Task: estimate the HSE06//r2SCAN+rVV10 result for initially bare (110)-oriented rutile SnO2 after replacement of 4.7 × 10¹⁴ O atoms/cm² with 2 Cl per atom removed (periodic surface cell, 1.29 nm² in area) (remark: sensitive to the slab's thickness).
Answer: vacuum-level shift ΔE_vac from the unmodified surface, with the slab-interior potential as reference 0.32 eV

Task: estimate the rev-vdW-DF2//r2SCAN+rVV10 result for Si(110):H with one H on every top-layer Si atom, after uptake of 0.8 HF per nm² (periodic surface cell, 1.25 nm² in area) (remark: a rebuilt layer, which a real surface needn't reach; r2SCAN+rVV10 missed its lab check on level shifts).
Answer: vacuum-level shift ΔE_vac from the unmodified surface, with the slab-interior potential as reference 0.30 eV

Q: What does rev-vdW-DF2//r2SCAN+rVV10 give for a-TiO2(101) (a = anatase), initially bare, with 2.6 O per nm² each replaced by 2 Cl (periodic surface cell, 1.16 nm² in area)?
A: The vacuum-level shift ΔE_vac from the unmodified surface, with the slab-interior potential as reference is 0.83 eV.

Task: estimate the rev-vdW-DF2//r2SCAN+rVV10 result for Si0.5Ge0.5(100)-(2×1), with one H on each dimer atom, after adsorbing 0.8 HCl per nm² (1.23 nm² cell) (remark: a rebuilt layer, which a real surface needn't reach; one random arrangement of the alloy; r2SCAN+rVV10 missed its lab check on level shifts).
Answer: vacuum-level shift ΔE_vac from the unmodified surface, with the slab-interior potential as reference 0.18 eV

Q: What does r2SCAN+rVV10 give for initially bare C-type (bixbyite) In2O3(111) after 2-for-1 substitution of F for O at 5.1 O sites per square nanometer (periodic surface cell, 1.78 nm² in area) (remark: a rebuilt layer, which a real surface needn't reach)?
A: The vacuum-level shift ΔE_vac from the unmodified surface, with the slab-interior potential as reference is 0.62 eV.

Task: estimate the r2SCAN+rVV10 result for fluorinated monoclinic-phase ZrO2(-111) in a rearranged configuration carrying F, with O atoms replaced at an areal density of 0.8 nm⁻², each by 2 F (periodic surface cell, 1.33 nm² in area) (remark: a rebuilt layer, which a real surface needn't reach).
Answer: vacuum-level shift ΔE_vac from the unmodified surface, with the slab-interior potential as reference 0.09 eV

Task: estimate the HSE06//r2SCAN+rVV10 result for HF/hydroxylated Y2O3(111) (bixbyite, 2.1 HF per nm² adsorbed on a surface with 3.1 bridging OH per nm²) (periodic surface cell, 1.94 nm² in area).
Answer: vacuum-level shift ΔE_vac from the unmodified surface, with the slab-interior potential as reference -0.62 eV

Task: estimate the rev-vdW-DF2//r2SCAN+rVV10 result for a rearranged form of amorphous HfO2 with F, after adsorbing 1.7 HF per nm² (1.20 nm² cell) (remark: a rebuilt layer, which a real surface needn't reach; one patch of a glass that a learned potential made).
Answer: vacuum-level shift ΔE_vac from the unmodified surface, with the slab-interior potential as reference -0.71 eV

Task: estimate the r2SCAN+rVV10 result for fluorinated α-Al2O3(0001) (15.3 bridging F nm⁻²) after exchange of 2.2 O nm⁻² for 2 F apiece (periodic surface cell, 1.37 nm² in area) (remark: a rebuilt layer, which a real surface needn't reach).
Answer: vacuum-level shift ΔE_vac from the unmodified surface, with the slab-interior potential as reference 0.58 eV

Task: estimate the RPBE//r2SCAN+rVV10 result for the clean AlN(10-10) surface after uptake of 19.4 H atoms/nm² (periodic surface cell, 0.93 nm² in area) (remark: a rebuilt layer, which a real surface needn't reach).
Answer: vacuum-level shift ΔE_vac from the unmodified surface, with the slab-interior potential as reference 1.26 eV

Task: estimate the r2SCAN+rVV10 result for initially bare Ge(100), with buckled dimers (p(2×2)), after adsorbing 1.6 Cl per nm² (1.28 nm² cell) (remark: this method missed its lab check on level shifts).
Answer: vacuum-level shift ΔE_vac from the unmodified surface, with the slab-interior potential as reference 0.51 eV

Q: What does rev-vdW-DF2//r2SCAN+rVV10 give for initially bare wurtzite ZnO(10-10), after replacing 1.5 O per nm² by S (1.34 nm² cell)?
A: The vacuum-level shift ΔE_vac from the unmodified surface, with the slab-interior potential as reference is 0.19 eV.

Task: estimate the rev-vdW-DF2//r2SCAN+rVV10 result for 4H-SiC(0001), with one H on each top Si atom, after adsorbing 2.0 HCl per nm² (periodic surface cell, 0.98 nm² in area) (remark: a rebuilt layer, which a real surface needn't reach; on the hexagonally stacked one of this polytype's two terraces; r2SCAN+rVV10 missed its lab check on level shifts).
Answer: vacuum-level shift ΔE_vac from the unmodified surface, with the slab-interior potential as reference 0.17 eV

Q: What does RPBE//r2SCAN+rVV10 give for HBr-treated amorphous InGaZnO4 (bare before treatment, 7.7 HBr/nm² adsorbed) (periodic surface cell, 1.16 nm² in area) (remark: a rebuilt layer, which a real surface needn't reach; one patch of a glass that a learned potential made)?
A: The vacuum-level shift ΔE_vac from the unmodified surface, with the slab-interior potential as reference is 0.91 eV.

Task: estimate the rev-vdW-DF2//r2SCAN+rVV10 result for initially bare β-Si3N4(10-10), after adsorbing 6.8 HF per nm² (1.32 nm² cell) (remark: a rebuilt layer, which a real surface needn't reach).
Answer: vacuum-level shift ΔE_vac from the unmodified surface, with the slab-interior potential as reference -0.63 eV

Q: What does RPBE//r2SCAN+rVV10 give for reconstructed hydroxylated hexagonal La2O3(0001) (OH-terminated) with 0.8 OH/nm² replaced by F (periodic surface cell, 1.20 nm² in area)?
A: The vacuum-level shift ΔE_vac from the unmodified surface, with the slab-interior potential as reference is 0.04 eV.